crystal & system & functional & remark & result \\
\hline
nitrogen adatom layer on the RhAl(110) surface exposing both aluminum and rhodium & simulation cell of 1.01 nm² in the surface plane & rev-vdW-DF2 & the surface itself rearranges & surface work function at 11.9 adsorbates/nm² 4.63 eV; layer-averaged Bader charge of the adsorbates at a surface density of 11.9 nm⁻² -1.69 e \\
the gas-phase reaction Zr(N(CH3)2)3Cp → Zr(CH3NCH2)(N(CH3)2)Cp + HN(CH3)2 & - & r²SCAN+rVV10//PBE0-D3(BJ) & not checked against measurements & Δ$_r$H(298 K) 207.6 kJ mol⁻¹ \\
amorphous SiO2 with 4.1 OH per nm² & reaction O-[C5H13O2Si]* + MoOCl4 → O-MoOCl3* + [C5H13O2Si]Cl at a full inhibitor layer of trimethoxy(propyl)silane (bound by Si(nPr)(OMe)3 + H* → SiC5H13O2* + CH4O; 2.8 per nm²), 1.45 nm² cell & HSE06-D3(BJ)//r²SCAN+rVV10 & not checked against measurements; one patch of a glass that a learned potential made; the slab has a lower form & transition-state energy referenced to the reactants at infinite separation 1.47 eV; reaction barrier from the adsorbed state 2.09 eV; reaction energy from the separated reactants to the adsorbed products 0.03 eV; reaction energy including product desorption, relative to the separated reactants 0.72 eV \\
rock-salt MgO supercell with 2 of its 16 Mg atoms replaced by Be & one quasi-random cell, (111) film at 0% biaxial strain, space group Cm, pseudocubic axes a ≤ b ≤ c & DFT-PBEsol & not checked against measurements; includes local shifts around the defects & average Mg polar off-centering along a 0.027 Å; average polar displacement of Mg along b 0.027 Å; average polar shift of Mg in the c direction 0.012 Å; ionic polarization P$_{ion}$ (nominal charges) 19.2 μC cm⁻² \\